Computed values

With HISS, we obtain for an O vacancy near the interface of SiO2 on 4H-SiC(1-100) (0.4 Å into the amorphous SiO2 from interface 1, at a site bonded to 2 Si) (remark: one site in one model; a metastable level in HSE06; the same calculation in HSE06 missed its lab check) a transition level above valence band of 4H-SiC (+2/+1) of 0.98 eV and a transition level above valence band of 4H-SiC (+1/0) of 0.42 eV.